Computed values

HSE06-D3(BJ)//r2SCAN+rVV10 with a CCSD(T) cluster correction run on amorphous SiO2 with 4.1 OH per nm², reaction O-H* + Si2H6 → O-SiH2(SiH3)* + H2 (first ligand exchange), 1.45 nm² cell (remark: r2SCAN+rVV10 missed its lab check on barriers; one patch of a glass that a learned potential made) finished: energy barrier relative to the adsorbed reactants = 1.90 eV, energy of the transition state with respect to the infinitely separated reactants = 1.28 eV, reverse activation barrier Ea,r with respect to the adsorbed products = 2.43 eV, overall barrier Eb (biggest climb from any state to a downstream state, up to and including desorption) = 1.90 eV
rev-vdW-DF2//r2SCAN+rVV10 run on Br-terminated Si(100)-(2×1), one Br per dimer atom, etch step Br2(g) → Br (held as an anion, near the surface but with no covalent bond to it) + Br (on its neighbour Si and the site's own Si), with the surface's Si-Si (the named bond) parted (the first reaction of Br2 near the Si-Si back bond of (*Si)2SiBr2; once the site has reacted with 1 Br2), A = 1.18 nm² per surface cell (remark: r2SCAN+rVV10 missed its lab check on barriers; another bond may react more easily; includes the strain of a crowded layer; one ligand starts as a bridge to another atom) finished: activation barrier relative to the adsorbed state = 1.57 eV, ETS relative to the separated reactants = 1.24 eV, reverse reaction barrier = 0.38 eV, overall activation energy, taken as the largest climb from any state to a later one = 1.57 eV